Calculated properties

When polar orthorhombic (Pca21) ZrO2 with Ho on 6.25% of the cation sites and compensating vacancies on 1.56% of the O sites (stress-free, one quasi-random Zr30Ho2O63 cell) is calculated with r²SCAN+rVV10, the mean static permittivity (at fixed strain) is 25.3, the static permittivity along the long axis a (at fixed strain) is 21.2, the static permittivity along b (at fixed strain) is 26.4 and the static permittivity along the polar axis c (at fixed strain) is 28.2.
We ran ωB97M-V//ωB97X-D3(BJ) on the gas-phase dissociation WO2(NEt2)2⁺ → WO2(NEt2)⁺ (rearranged) + NEt2 (remark: not checked against measurements) and found that its dissociation energy at 0 K is 3.93 eV.
We ran rev-vdW-DF2 on r²SCAN+rVV10 geometries on the reaction Si-Si + HCl → Si-Cl + H-Si of one molecule with one Si-Si bond in hydrogenated amorphous silicon, with 10% H (modelled as H12Si108) (at one 2.33 Å bond picked for a low transition state, with the attacked Si bonded to 4 Si, and the leaving Si to 4 Si at angles of 89°, 111° and 134° to the bond) (remark: barely checked against measurements; a learned potential made the glass; other bonds change too; probably about 0.2 eV too low, to judge by coupled cluster on molecules) and found that its activation barrier (from the molecule's lowest state beside the bond) is 0.51 eV.
We ran LAK on r²SCAN geometries on MgZnO2 (Pmc2₁) containing 6.6×10²⁰ cm⁻³ Zr dopants on Mg sites (Zr occupancy of 3.12% of the Mg sites) (ordered alloy, periodic array of neutral dopants, at the undoped r2SCAN lattice, no spin-orbit coupling) (remark: not checked against measurements) and found that its shift on doping of the lowest level into which the valence band edge splits is -0.049 eV, its spectral weight of the lowest level into which the valence band edge splits is 29 %, its shift on doping of the second-lowest level into which the valence band edge splits is 0.036 eV and its spectral weight of the second-lowest level into which the valence band edge splits is 54 %.
We ran ωB97M-V with measured sublimation enthalpies on the reaction WOCl4(g) + 2 H2O(g) → W(s) + 3/2 O2(g) + 4 HCl(g) (remark: this method missed its lab check) and found that its reaction enthalpy at 298 K is 7.53 eV.
We ran r²SCAN+rVV10 on ZrO2, o-phase, Pbca, antipolar (clamped to the polar phase's (101) plane at +3% biaxial strain, in its own lowest orientation) (remark: not checked against measurements) and found that its energy relative to the polar Pca21 film is -4.6 meV per formula unit.
We ran HISS on a Ge vacancy near the interface of SiO2 on Si0.5Ge0.5(001) strained to Si (9.0 Å into the Si0.5Ge0.5 from interface 2, at a site bonded to 2 Ge + 2 Si, Fermi level at the VBM of Si0.5Ge0.5, against Ge) (remark: one site in one model; not checked against measurements) and found that its formation energy (charge +1) is 4.09 eV and its formation energy (charge -4) is 8.08 eV.
We ran r²SCAN+rVV10 on a gain peak (mostly the symmetric Si-H stretch of SiH3 bonded to Si) in the infrared difference spectrum (after less before, reacting groups only, field normal to the surface, 20 cm-1 line width) of the step SiH3CH3(g) → SiH3* + CH3* (at the two atoms of one dimer (bare Si and bare Si)) on Si(001)-2×1 with all other surface sites capped by H (2.4 nm² cell) (remark: not checked against measurements; the product may have lower forms) and found that its infrared intensity gained (per cell, as that of one line of the same height) is 30 km/mol.
We ran rev-vdW-DF2 on adsorbed atomic I on Si-terminated NbSi2(10-12) precovered with CH3O at 7.8 × 10¹⁴ cm⁻² (1.53 nm² cell) (remark: the surface itself rearranges) and found that its shortest bond from adsorbate I to surface Si is 2.95 Å and its shortest bond from adsorbate I to surface Nb is 2.99 Å.
We ran HSE06-D3(BJ)//r²SCAN+rVV10 on the reaction O-H* + La(iPrCp)3 → O-La(iPrCp)2* + iPrCpH (first ligand exchange) on OH-terminated α-cristobalite SiO2(101) with 4.9 OH nm⁻² as single silanols (1.63 nm² cell) (remark: r2SCAN+rVV10 missed its lab check on barriers; the path ends above the lowest product, and the step's own rise may be far lower) and found that its overall barrier (largest rise from any state to a later one, desorption included) is 1.28 eV.
When an O atom (bonded to 1 In and 2 Ga at 1.80 to 2.18 Å) in amorphous In-Ga oxide (In:Ga = 1:5) (defect-free, quenched sample 8) is calculated with LAK on r²SCAN geometries (remark: such values missed their lab check; a learned potential made the glass; the sign means little, as η is near 1), the quadrupole coupling C_Q of ¹⁷O is 3.78 MHz.
When a vanadium-for-indium substitution in ordered In0.5Al0.5P (No. 115) is calculated with r2SCAN, the Bader charge of the V atom (defect charge +1) is 1.38 e, the Bader charge of the V atom (defect charge 0) is 1.32 e and the Bader charge of the V atom (defect charge -1) is 1.19 e.
When interstitial O at the core of the 90° Shockley partial dislocation with Ga core atoms in GaSb (gallium antimonide) (No. 216) (Burgers vector 1/6⟨112⟩, line along ⟨110⟩, glide plane (111), core structure: glide set, with the double-period reconstruction, one defect per 17.3 Å of line) is calculated with r2SCAN (remark: this method missed its lab check in Si), the binding energy to the dislocation (positive if they attract, Fermi level 0.07 eV above the valence band) is 1.06 eV and the binding energy to the dislocation (positive if they attract, Fermi level 0.37 eV above the valence band) is 1.06 eV.
When NH3-mediated In–P bond hydrolysis in In(OH)2(H2O)–PH2 (InP cluster model) in water (3 further explicit waters, etchant at 1 mol/L, hydrolysis) is calculated with ωB97M-V/SMD//B3LYP-D4 (remark: this method missed its lab check; the metal has fewer neighbors than in many solids, so may react far more easily than its film; the metal may hold too few waters; ωB97M-V's barriers on metals are below measured ones), the log10 of the Eyring rate per bond in s⁻¹ (25 °C, 1 mol/L of etchant) is -5.0.
We ran LAK on r²SCAN geometries on a Zn atom (bonded to 5 O; 3.18 Å from the defect) at an O vacancy (charge +2; the missing O was bonded to 2 In and 1 Zn; nearest metals Zn at 2.3 Å, In at 2.5 Å, In at 2.9 Å, Zn at 3.2 Å and In at 3.2 Å) in amorphous InZnO_x (In/Zn = 5/1) (remark: such values missed their lab check; a learned potential made the glass; the sign means little, as η is near 1) and found that its quadrupole coupling C_Q of ⁶⁷Zn is 11.7 MHz.
We ran r2SCAN on an In atom (bonded to 6 O; 3.56 Å from the defect) at an O vacancy holding one H (charge -1; as H on metal; the missing O was bonded to 1 In, 1 Ga and 2 Zn; nearest metals Zn at 1.6 Å, Ga at 1.7 Å, Zn at 2.0 Å, In at 2.6 Å and Zn at 3.2 Å) in amorphous In-Ga-Zn oxide (In:Ga:Zn = 4:2:3) (remark: such values missed their lab check, which had only other elements; a learned potential made the glass; it may ionize in a larger cell; metals trap two of the electrons, and in HSE06 such forms are almost never as stable as charge +1) and found that its quadrupole coupling C_Q of ¹¹⁵In is -137 MHz and its field-gradient asymmetry η is 0.65.